According to r2SCAN+rVV10, I3NaY (P6_322) has a spectral width of the transparent region above the lowest plasmon frequency of 2.93 eV, a bandwidth of hyperbolic dispersion of 1.13 eV, a C* (CIE L*C*h) of 3, a L* colour parameter of 37, a color coordinate a* of 0.00 and a CIELAB yellow-blue coordinate b* of -3.